Simulation summary

DFT (r2SCAN) run on LuAg2In (Fm-3m, No. 225) finished: electron-phonon coupling constant λ = 0.364, electrons' mean free path at 300 K = 9.082 nm
DFT (r2SCAN) run on MgLaCd2 (Fm-3m) finished: electron-phonon coupling constant λ = 0.324, electrons' mean free path at 300 K = 9.888 nm
DFT (r2SCAN) run on InAuNiSn (P3m1), +1.5% biaxial strain in the (11-20) plane finished: electron-phonon coupling constant λ = 0.431, electrons' mean free path at 300 K = 10.31 nm
DFT-PBEsol run on Ti3InB4 (Pmmm, No. 47), same cell size and shape as Sc3InB4 finished: electron-phonon coupling constant λ = 0.296, electrons' mean free path at 300 K = 5.970 nm
DFT-PBEsol run on TaW3Nb2 (Cmm2), on the lattice of TaW3Mo2 finished: electron-phonon coupling constant λ = 0.406, electrons' mean free path at 300 K = 10.63 nm
DFT-PBEsol run on CoNiCuAl3 (P3m1, No. 156), under biaxial strain of +0.8% in the (11-20) plane finished: electron-phonon coupling constant λ = 0.211, electrons' mean free path at 300 K = 17.02 nm
DFT (r2SCAN) run on Ru2IrNi2Al5 (P4mm, No. 99), uniaxial [100] strain of +1.5% finished: electron-phonon coupling constant λ = 0.262, electrons' mean free path at 300 K = 13.48 nm
DFT (r2SCAN) run on Ti3NbCN3 (Pmm2, No. 25), same cell size and shape as Ti3VCN3 finished: electron-phonon coupling constant λ = 0.678, electrons' mean free path at 300 K = 4.399 nm